First-principles data

At the r²SCAN level, Nb2GaC MAX phase (P63/mmc) shows a mean interband ε2 from 800 to 2500 nm of 24.